DFT results

monoclinic HfTiGe2O8 [C2/m] / MACE-MPA-0 (machine-learned potential) / polycrystalline shear modulus in the Voigt-Reuss-Hill approximation: 106.6 GPa / modulus of elasticity (Hill average): 270.4 GPa / VRH Poisson's ratio: 0.268 / polycrystalline longitudinal sound velocity: 7.210 km/s / S-wave velocity of the polycrystalline material: 4.060 km/s / Debye temperature (elastic): 610.5 K
MnNi2Al [P4/mmm] / PET-OMat-S (machine-learned potential) / polycrystalline shear modulus in the Voigt-Reuss-Hill approximation: 54.07 GPa / modulus of elasticity (Hill average): 145.4 GPa / VRH Poisson's ratio: 0.345 / polycrystalline longitudinal sound velocity: 5.785 km/s / S-wave velocity of the polycrystalline material: 2.816 km/s / Debye temperature (elastic): 409.9 K
trigonal HfZr3Si2C6 [P3m1] / PET-MAD-S 1.6 (machine-learned potential) / polycrystalline shear modulus in the Voigt-Reuss-Hill approximation: 65.55 GPa / modulus of elasticity (Hill average): 172.7 GPa / elastic modulus C11: 249.0 GPa / elastic modulus C12: 102.8 GPa / elastic modulus C13: 104.9 GPa / elastic modulus C33: 299.6 GPa
tetragonal Mg4Ga2N (magnesium gallium nitride) [I41/amd] / PET-MAD-S 1.6 (machine-learned potential) / polycrystalline shear modulus in the Voigt-Reuss-Hill approximation: 52.91 GPa / modulus of elasticity (Hill average): 126.5 GPa / elastic modulus C11: 138.4 GPa / elastic modulus C12: 32.10 GPa / elastic modulus C13: 41.95 GPa / elastic modulus C33: 114.7 GPa
RuGa2 [P4/mmm] / PET-MAD-S 1.6 (machine-learned potential) / polycrystalline shear modulus in the Voigt-Reuss-Hill approximation: 73.10 GPa / modulus of elasticity (Hill average): 182.4 GPa / maximum zone-centre phonon frequency ω_max of the modelled cell: 308.4 1/cm / VRH Poisson's ratio: 0.247 / polycrystalline longitudinal sound velocity: 5.241 km/s / S-wave velocity of the polycrystalline material: 3.036 km/s
monoclinic KH2PO3Se [Cm] / PBEsol / polycrystalline shear modulus in the Voigt-Reuss-Hill approximation: 14.44 GPa / modulus of elasticity (Hill average): 35.96 GPa / VRH Poisson's ratio: 0.246 / polycrystalline longitudinal sound velocity: 3.908 km/s / S-wave velocity of the polycrystalline material: 2.270 km/s
orthorhombic Rb4ZrTiSb4 (rubidium zirconium titanium antimonide) [I222] / r2SCAN / polycrystalline shear modulus in the Voigt-Reuss-Hill approximation: 6.42 GPa / modulus of elasticity (Hill average): 17.13 GPa / VRH Poisson's ratio: 0.335 / polycrystalline longitudinal sound velocity: 2.613 km/s / S-wave velocity of the polycrystalline material: 1.303 km/s
tetragonal MnNiSi4 (manganese nickel silicide) [P4/mmm] / MACE-MPA-0 (machine-learned potential) / polycrystalline shear modulus in the Voigt-Reuss-Hill approximation: 78.13 GPa / modulus of elasticity (Hill average): 201.7 GPa / elastic modulus C11: 221.9 GPa / elastic modulus C12: 115.7 GPa / elastic modulus C13: 119.5 GPa / elastic modulus C33: 313.9 GPa
Mo2Ru3Co3 [Amm2] / PET-OMat-S (machine-learned potential) / polycrystalline shear modulus in the Voigt-Reuss-Hill approximation: 121.9 GPa / modulus of elasticity (Hill average): 314.5 GPa / VRH Poisson's ratio: 0.290 / polycrystalline longitudinal sound velocity: 6.195 km/s / S-wave velocity of the polycrystalline material: 3.371 km/s / Debye temperature (elastic): 476.2 K
orthorhombic Pb2SnS3 (lead tin sulfide) [Immm], started as Immm / r2SCAN / polycrystalline shear modulus in the Voigt-Reuss-Hill approximation: 32.47 GPa / modulus of elasticity (Hill average): 82.05 GPa / VRH Poisson's ratio: 0.263 / polycrystalline longitudinal sound velocity: 3.883 km/s / S-wave velocity of the polycrystalline material: 2.201 km/s
monoclinic Au2CdSiS2Se2 [C2] / r2SCAN / polycrystalline shear modulus in the Voigt-Reuss-Hill approximation: 12.00 GPa / modulus of elasticity (Hill average): 32.73 GPa / VRH Poisson's ratio: 0.364 / polycrystalline longitudinal sound velocity: 2.919 km/s / S-wave velocity of the polycrystalline material: 1.350 km/s
monoclinic GaB5N3As3 [Cm] / PET-OMAD-S (machine-learned potential) / polycrystalline shear modulus in the Voigt-Reuss-Hill approximation: 52.09 GPa / modulus of elasticity (Hill average): 132.2 GPa / VRH Poisson's ratio: 0.269 / polycrystalline longitudinal sound velocity: 6.060 km/s / S-wave velocity of the polycrystalline material: 3.407 km/s / Debye temperature (elastic): 492.4 K
tetragonal MgCdS2 (magnesium cadmium sulfide) [P-4m2], on the lattice of MgCdSe2 / SevenNet-0 (machine-learned potential) / polycrystalline shear modulus in the Voigt-Reuss-Hill approximation: 19.57 GPa / modulus of elasticity (Hill average): 47.30 GPa / elastic modulus C11: 58.38 GPa / elastic modulus C12: 7.33 GPa / elastic modulus C13: 18.26 GPa / elastic modulus C33: 39.91 GPa
monoclinic Al2Ge2O7 [C2/m], at 9 GPa / r2SCAN / polycrystalline shear modulus in the Voigt-Reuss-Hill approximation: 86.53 GPa / modulus of elasticity (Hill average): 229.3 GPa / VRH Poisson's ratio: 0.325 / polycrystalline longitudinal sound velocity: 8.518 km/s / S-wave velocity of the polycrystalline material: 4.338 km/s
orthorhombic VZr2NbO8 (vanadium zirconium niobium oxide) [Cmm2] / PET-OMat-S (machine-learned potential) / polycrystalline shear modulus in the Voigt-Reuss-Hill approximation: 76.38 GPa / modulus of elasticity (Hill average): 201.9 GPa / VRH Poisson's ratio: 0.322 / polycrystalline longitudinal sound velocity: 7.571 km/s / S-wave velocity of the polycrystalline material: 3.879 km/s / Debye temperature (elastic): 559.1 K
tetragonal Ti-Ni compound Ti4Ni [I4/m] / SevenNet-0 (machine-learned potential) / polycrystalline shear modulus in the Voigt-Reuss-Hill approximation: 22.69 GPa / modulus of elasticity (Hill average): 64.15 GPa / elastic modulus C11: 148.3 GPa / elastic modulus C12: 114.7 GPa / elastic modulus C13: 112.3 GPa / elastic modulus C33: 137.8 GPa